compound, symmetry, case, functional, remark, surface energy [J/m2]
ordered Sr0.5Ca0.5Mg2(10-10) surface, #186, d_slab = 16.5 Å, r2SCAN meta-GGA, doubtful: it includes the strain energy of another functional's geometry, 0.6
ferric antimonate (FeSbO4), #109, "(110) slab, d_slab = 7.1 Å", CHGNet 0.3.0 (machine-learned potential), -, 0.8
merenskyite (palladium ditelluride), -, "(10-10) slab, d_slab = 10.5 Å", optB88-vdW, doubtful: it includes the strain energy of another functional's geometry, 0.5
Si2CGe(11-20) surface, #156, d_slab = 3.4 Å, DFT (PBE), doubtful: it includes the strain energy of another functional's geometry, 0.3
CsCl-type MnRh(110) surface, -, d_slab = 10.6 Å, DFT (PBEsol), -, 2.3
NaHg2(10-10) surface, #191, d_slab = 9.0 Å, PET-OMAD-S (machine-learned potential), -, 0.6
ThCr2Si2-type BaRh2As2, I4/mmm, "(101) surface, 3.8 Å film", r2SCAN meta-GGA, -, 1.0
Ti2VN3(001) surface, #139, d_slab = 18.8 Å, r2SCAN+rVV10, doubtful: it includes the strain energy of another functional's geometry, 1.5
Pb5S4Se, C2/m, "(100) surface, 18.5 Å film", MACE-MPA-0 (machine-learned potential), -, 0.3
iron monoaluminide (FeAl), #221, "(110) slab, d_slab = 10.2 Å", DFT (PBEsol), doubtful: it includes the strain energy of another functional's geometry, 2.3
PtSn4(001) surface, #68, d_slab = 9.6 Å, DFT (PBE), doubtful: it includes the strain energy of another functional's geometry, 0.6
ordered Sc0.25In0.5Al0.25N(010) surface, #8, d_slab = 6.8 Å, r2SCAN meta-GGA, -, 1.6
FeSi-type cobalt monosilicide(001) surface, -, d_slab = 8.8 Å, PBE+D2, doubtful: it includes the strain energy of another functional's geometry, 2.6
Ta2NbGe6(001) surface, #21, d_slab = 6.8 Å, PET-OMAD-S (machine-learned potential), -, 1.8
Ag2CuSn(100) surface, #59, d_slab = 9.4 Å, RPBE, -, 0.6
L10 PdPt(110) surface, -, d_slab = 9.7 Å, MACE-MPA-0 (machine-learned potential), -, 1.9
W3Mo, Immm, "(010) surface, 4.5 Å film", DFT (PBEsol), -, 3.3
ordered In0.2Ga0.6Al0.2As(010) surface, #44, d_slab = 8.1 Å, DFT (PBEsol), -, 0.7
aluminium diboride (AlB2), #191, "(10-11) slab, d_slab = 12.2 Å", RPBE, doubtful: it includes the strain energy of another functional's geometry, 1.3
wurtzite indium mononitride(10-10) surface, -, d_slab = 15.3 Å, r2SCAN meta-GGA, -, 1.4
AgAuSSe(11-20) surface, #160, d_slab = 6.0 Å, rSCAN, doubtful: it includes the strain energy of another functional's geometry, 0.1
TiGeSb(100) surface, #129, d_slab = 5.5 Å, DFT (PBEsol), -, 1.5
epsilon-Au3In(100) surface, -, d_slab = 4.7 Å, PET-OMat-S (machine-learned potential), -, 0.5
half-Heusler TiNiSi(110) surface, -, d_slab = 3.9 Å, DFT (PBEsol), doubtful: it includes the strain energy of another functional's geometry, 2.4